A Cd-for-In substitution neighboring P on the In site (Cd(In)–P(In)) in InP (charge -1, C1 symmetry, local vibrational mode: the 4th highest of 10, mostly of atoms other than the defect's P, in a phonon gap) was studied in DFT-r2SCAN (remark: its lab check passed, but had no case like this), where its vibrational frequency in the harmonic approximation equals 278 cm⁻¹.

Within r²SCAN+rVV10, the band of the C-C stretch of CH2 bonded to two C (mixed with the rock of CH2 bonded to two C; the 2nd highest in wavenumber of 4 such; one mode per cell) at the reacting site after the step O-H* + Ir(EtCp)(cod) → O-Ir(cod)* + EtCpH (cod = 1,5-cyclooctadiene) on hydroxylated α-cristobalite SiO2(101) (single silanols, 4.9 OH/nm²) (simulation cell of 1.6 nm²) (remark: such values missed their lab check in r2SCAN+rVV10; the product may have lower forms) is found to have a vibrational frequency in the harmonic approximation of 1017 cm⁻¹.

Within r²SCAN+rVV10, a gain peak (mostly the C-C stretch of CH bonded to two C) in the infrared difference spectrum (after less before, reacting groups only, field normal to the surface, 20 cm-1 line width) of the step Si-H* + CoCp2 → Si-C5H5* + CoH(C5H5) on H-terminated Si(100)-(2×1) (one H per dimer atom) (simulation cell of 1.2 nm²) (remark: the product may have lower forms) is found to have a vibrational frequency in the harmonic approximation of 1474 cm⁻¹.

The band of the umbrella of CH3 bonded to N (mixed with the antisymmetric deformation of CH3 bonded to N; 2 modes per cell) at the reacting site before the step NMe2* → NMe* + CH3* (earlier: NMe2 is adsorbed alone) on pristine Ru(0001) (simulation cell of 1.0 nm²) was studied in r²SCAN+rVV10 (remark: such values missed their lab check in r2SCAN+rVV10), where its intensity-weighted band center in the harmonic approximation equals 1448 cm⁻¹ and its vibrational wavenumber in the harmonic approximation with hydrogen exchanged for deuterium equals 1063 cm⁻¹.

Within RPBE at r²SCAN's lattice, a N-for-O substitution neighboring a Si-for-La substitution (N(O)–Si(La)) in hexagonal La2O3 (charge 0, at a 4-fold site of O, C1 but nearly Cs symmetry, local vibrational mode: the highest of 5, mainly a stretch of Si-N) (remark: its lab check passed, but had no case like this) is found to have a vibrational frequency in the harmonic approximation of 848 cm⁻¹.

A Mg-for-Ga substitution neighboring a N-for-P substitution (Mg(Ga)–N(P)) in GaP (charge -1, C3v symmetry, local vibrational mode: the highest of 3, 2-fold degenerate) was studied in RPBE at r²SCAN's lattice, where its harmonic vibrational frequency (64-site supercell, single k-point) equals 506 cm⁻¹.

Within r²SCAN+rVV10, a gain peak (mostly the C-C stretch of CH bonded to two C and Ru) in the infrared difference spectrum (after less before, reacting groups only, field normal to the surface, 20 cm-1 line width) of the step RuCp2 → Ru(C5H5)* + C5H5* on pristine Cu(111) (simulation cell of 0.9 nm²) (remark: such values missed their lab check in r2SCAN+rVV10; the product may have lower forms) is found to have a vibrational frequency in the harmonic approximation of 1118 cm⁻¹.

A N-for-O substitution neighboring a Si-for-In substitution (N(O)–Si(In)) in bixbyite In2O3 (charge +4, C1 symmetry, local vibrational mode: the 2nd highest of 6 found about its light atoms, mainly a stretch of O-Si) was studied in PBEsol at r²SCAN's lattice (remark: its lab check passed, but had no case like this; the defect has a further local mode, which wasn't calculated), where its vibrational frequency in the harmonic approximation equals 954 cm⁻¹.

A N-for-As substitution neighboring a Ga-site vacancy (N(As)–V(Ga)) in GaAs (charge -3, C3v symmetry, local vibrational mode: the highest of 2, 2-fold degenerate) was studied in RPBE at r²SCAN's lattice, where its harmonic vibrational frequency (64-site supercell, single k-point) equals 585 cm⁻¹.

Within RPBE at r²SCAN's lattice, a Ta-for-Zr substitution neighboring a H interstitial defect (Ta(Zr)–H(i)) in monoclinic ZrO2 (charge -1, C1 symmetry, local vibrational mode: the 3rd highest of 3) is found to have a vibrational frequency in the harmonic approximation of 975 cm⁻¹.

Within RPBE at r²SCAN's lattice, interstitial N in C [Fd-3m] (charge 0, C2v symmetry, local vibrational mode: the 2nd highest of 2) is found to have a vibrational frequency in the harmonic approximation of 1460 cm⁻¹.

A Mg-for-Hf substitution neighboring a Si-for-Hf substitution (Mg(Hf)–Si(Hf)) in ferroelectric orthorhombic HfO2 (charge -2, C1 symmetry, local vibrational mode: the highest of 2, mainly a stretch of O-Si) was studied in HSE06 at r²SCAN's lattice (remark: its lab check passed, but had no case like this; the structure may be metastable in r2SCAN), where its vibrational frequency in the harmonic approximation equals 854 cm⁻¹.

Within rev-vdW-DF2, the band of the Ge-H stretch of GeH bonded to three Ge (4 modes per cell) at the reacting site after the step Ge-H* + Hf(NMe2)4 → Ge-Hf(NMe2)3* + HNMe2 on H-terminated Ge(111) (one H per surface Ge atom) (simulation cell of 1.2 nm²) (remark: the product may have lower forms) is found to have an intensity-weighted band center in the harmonic approximation of 1931 cm⁻¹.

Within rev-vdW-DF2, the band of the antisymmetric N-C stretch of CH3 bonded to N (mixed with the rock of CH3 bonded to N; the higher in wavenumber of 2 such; 2 modes per cell) at the reacting site after the step Hf(NMe2)4 → Hf(NMe2)3* + NMe2* on clean GaN(10-10) (simulation cell of 1.0 nm²) (remark: the product may have lower forms) is found to have an intensity-weighted band center in the harmonic approximation of 1115 cm⁻¹.

Within DFT-PBEsol, N on B's site next to interstitial H in h-BN [P63/mmc] (at the measured lattice, charge 0, Cs symmetry, local vibrational mode: the only one, mainly a stretch of N-H) is found to have a vibrational frequency in the harmonic approximation of 3491 cm⁻¹.

The band of the rock of CH3 bonded to N (mixed with the antisymmetric N-C stretch of CH3 bonded to N; the 4th highest in wavenumber of 4 such; one mode per cell) at the reacting site after the step N-H* + SiMe2(NMe2)2 → N-SiMe2(NMe2)* + HNMe2 on NH2/NH-terminated β-Si3N4(0001) (6.0 NH2 nm⁻², 6.0 NH nm⁻²) (simulation cell of 1.5 nm²) was studied in DFT-PBEsol (remark: such values missed their lab check in r2SCAN+rVV10; the product may have lower forms), where its vibrational frequency in the harmonic approximation equals 1038 cm⁻¹.

Within DFT-r2SCAN, a C-for-As substitution neighboring a C-for-As substitution (C(As)–C(As)) in c-BAs (charge 0, Cs symmetry, local vibrational mode: the 2nd highest of 12 found about its light atoms) (remark: the structure may be metastable in r2SCAN; a nearby empty level may soften the modes too much; further local modes may be missing) is found to have a vibrational frequency in the harmonic approximation of 888 cm⁻¹, a harmonic vibrational frequency (64-site supercell, single k-point) of 883 cm⁻¹, a harmonic frequency with both ¹²C atoms of the defect replaced by ¹³C of 867 cm⁻¹ and a harmonic wavenumber ω for ¹⁰B labeling of a single ¹¹B site located 1.63 Å from the defect C atom of 898 cm⁻¹.

Within DFT-PBEsol, the band of the O-H stretch of weakly hydrogen-bonded OH bonded to Al (one mode per cell) at the reacting site after the step O-H* + HfCl4 → O-HfCl3* + HCl on AlN(10-10), with one OH on each top Al and one H on each top N (0.9 nm² cell) (remark: the product may have lower forms) is found to have a vibrational frequency in the harmonic approximation of 3699 cm⁻¹.

Within PBEsol at r²SCAN's lattice, a Hf-for-Y substitution neighboring a Si-for-Y substitution (Hf(Y)–Si(Y)) in C-type Y2O3 (charge -1, C1 symmetry, local vibrational mode: the 2nd highest of 2 found about its light atoms, mainly a stretch of O-Si) (remark: its lab check passed, but had no case like this) is found to have a vibrational frequency in the harmonic approximation of 671 cm⁻¹.

The band of the symmetric Mo-C stretch of CH bonded to two C and three Mo (mixed with the Mo-C stretch of C bonded to three C and Mo; one mode per cell) at the reacting site after the step Pt(MeCp)Me3 → Pt(MeCp)Me2* + Me* on pristine Mo(110) (simulation cell of 1.1 nm²) was studied in DFT-PBEsol (remark: such values missed their lab check in r2SCAN+rVV10; other bonds also changed, which the equation doesn't show; the product may have lower forms), where its vibrational frequency in the harmonic approximation equals 353 cm⁻¹.

Within DFT-PBEsol, the band of the twist of CH2 bonded to two C (mixed with the rock of CH3 bonded to C; one mode per cell) at the reacting site after the step O-H* + Ru(EtCp)2 → O-Ru(EtCp)* + EtCpH on hydroxylated α-Al2O3(0001) surface with 15.3 bridging OH groups per nm² (simulation cell of 1.4 nm²) (remark: such values missed their lab check in r2SCAN+rVV10; the product may have lower forms) is found to have a vibrational frequency in the harmonic approximation of 1223 cm⁻¹.

A F-for-O substitution neighboring a H interstitial defect (F(O)–H(i)) in α-BeO (charge -2, Cs symmetry, local vibrational mode: the 2nd highest of 3) was studied in PBEsol at r²SCAN's lattice, where its harmonic vibrational frequency (104-site supercell, single k-point) equals 1864 cm⁻¹.

Within DFT-PBEsol, the band of the skeletal bend at Ti bonded to three N and three O (mixed with the motion of the slab's own bonds; 4 modes per cell) on TiN(111) with a full next-N-site layer of O, one in three of them bearing H (simulation cell of 0.9 nm²) (remark: such values missed their lab check in r2SCAN+rVV10; an idealized termination; less sure, as it couples to atoms that were held) is found to have an intensity-weighted band center in the harmonic approximation of 307 cm⁻¹.

The band of the wag of SiH2 bonded to two Si (mixed with the twist of SiH2 bonded to two Si; rock of SiH3 bonded to Si; one mode per cell) at the reacting site after the step Si2H6(g) → Si2H5* + H* (at the two atoms of one dimer (bare Si and bare Si)) on clean Si0.5Ge0.5(001)-2×1 (simulation cell of 2.5 nm²) was studied in DFT-PBEsol (remark: the product may have lower forms), where its vibrational frequency in the harmonic approximation equals 642 cm⁻¹.

The band of the bend of OH bonded to two Zn (the lower in wavenumber of 2 such; one mode per cell) at the reacting site after the step O-H* + O-AlMe2* → (O)2AlMe* + CH4 (earlier: AlMe3 monomer binds at O-H and loses Me as CH4) on a-InGaZnO4 surface at a coverage of 6.9 OH/nm² (simulation cell of 1.2 nm²) was studied in DFT-PBEsol (remark: such values missed their lab check in r2SCAN+rVV10; one small patch, and a learned potential made the glass; another conformer than in r2SCAN+rVV10; the product may have lower forms), where its vibrational frequency in the harmonic approximation equals 704 cm⁻¹.

Within RPBE at r²SCAN's lattice, a B-for-Mg substitution neighboring a Sc-for-Mg substitution (B(Mg)–Sc(Mg)) in MgO (charge 0, C1 symmetry, local vibrational mode: the highest of 2) (remark: its lab check passed, but had no case like this) is found to have a vibrational frequency in the harmonic approximation of 829 cm⁻¹.

The band of the skeletal bend at N bonded to two C and two Ir (mixed with the skeletal bend at Ir bonded to 9 Ir and N; the 3rd highest in wavenumber of 3 such; one mode per cell) at the reacting site before the step NMe2* + H* → HNMe2 (earlier: HNMe2 dissociates at a bond to H) on bare Ir(111) (1.0 nm² cell) was studied in r²SCAN+rVV10 (remark: such values missed their lab check in r2SCAN+rVV10), where its vibrational frequency in the harmonic approximation equals 336 cm⁻¹ and its vibrational wavenumber in the harmonic approximation with hydrogen exchanged for deuterium equals 305 cm⁻¹.

A Be-for-Ga substitution neighboring a F-for-O substitution (Be(Ga)–F(O)) in beta-Ga2O3 (charge 0, at a 4-fold site of Ga and a 3-fold site of O, Cs symmetry, local vibrational mode: the highest of 2) was studied in DFT-r2SCAN (remark: its lab check passed, but had no case like this), where its vibrational frequency in the harmonic approximation equals 907 cm⁻¹.

Within RPBE at r²SCAN's lattice, a C-for-O substitution neighboring a Ga-for-Hf substitution (C(O)–Ga(Hf)) in ZrHfO4 [Pc] (polar orthorhombic phase, Hf and Zr in alternate (001) planes, charge +1, at a 4-fold site of O, C1 symmetry, local vibrational mode: the highest of 2) (remark: its lab check passed, but had no case like this) is found to have a vibrational frequency in the harmonic approximation of 925 cm⁻¹.

An Al-for-Zn substitution neighboring a Zn-site vacancy (Al(Zn)–V(Zn)) in ZnTe (charge -1, Cs symmetry, local vibrational mode: the 2nd highest of 3) was studied in HSE06 at r²SCAN's lattice, where its harmonic vibrational frequency (64-site supercell, single k-point) equals 298 cm⁻¹.